First-principles data

| Formula | Symmetry | System | Method | Result |
|---|---|---|---|---|
| ZrNi2Si2 | I4/mmm | Ag substituting for Ni, 1 in 10 | r²SCAN | DOS within ~0.4 eV of EF 0.527 states/eV per atom |
| Sr2CaInN | P4/mmm | - | HSE | DOS within ~0.4 eV of EF 0.650 states/eV per atom |
| Pt2AgSe4 (platinum silver selenide) | I4_1/amd, No. 141 | Pd_Pt center, 1 in every 8 substituted | r²SCAN+SOC | DOS within ~0.4 eV of EF 0.463 states/eV per atom |
| intermetallic RuIrCu2Al8 | C222, No. 21 | Ga_Al center (next to 11 Al, 2 Cu, 1 Ir and 1 Ru), 1 in every 24 substituted | GGA-PBEsol | DOS within ~0.4 eV of EF 0.384 states/eV per atom |
| intermetallic Ti5VGa6 | Immm, No. 71 | - | LDA | DOS within ~0.4 eV of EF 0.702 states/eV per atom |
| Si3C | P-1, No. 2 | - | rMS-RPBEl | DOS within ~0.4 eV of EF 0.196 states/eV per atom |
| Sn7GeSi6 | R3m | In substituting for Sn (site 6 of 7), 1 in 21 | r²SCAN | DOS within ~0.4 eV of EF 0.116 states/eV per atom |
| NbMo2Se6 (niobium molybdenum selenide) | - | V_Se^{0} center (next to 3 Mo) in a sheet, cell size N_atoms = 27 | GGA-PBEsol | DOS within ~0.4 eV of EF 0.493 states/eV per atom; net spin magnetic moment per cell 0.000 Bohr magnetons; maximum local spin moment 0.000 Bohr magnetons |